We ran r2SCAN with a full core hole on an O atom (neighbours Ga at 1.90 Å (which has 4 O), Ga at 1.96 Å (3 O), Ga at 1.99 Å (4 O); 2.03 Å from the defect) at an O vacancy (charge 0; the missing O was bonded to 2 Ga and 1 Zn; nearest metals Ga at 1.7 Å, Ga at 1.8 Å, Zn at 1.9 Å, Zn at 2.9 Å and Zn at 3.6 Å) in amorphous InGaZnO<sub>4</sub> with a low mass density of 5.24 g cm⁻³ (1 eV broadening, energy scale calibrated to ZnO's measured peak) (remark: such values missed their lab check; a learned potential made the glass) and found that its O K-edge onset energy (σ = 0.25 Mb) is 532.04 eV, its center of mass of the O K-edge XAS spectrum between 528 and 548 eV is 538.42 eV and its energy of the sole O K-edge XANES peak is 534.4 eV.